First-principles data

Q: What does r2SCAN give for a LuMoO4(11-1) slab (P-1, triclinic)?
A: The surface energy is 1.02 J/m2.

Q: What does r2SCAN give for a Cu2La2Sn(301) slab (P4/mbm, tetragonal)?
A: The surface energy is 0.93 J/m2.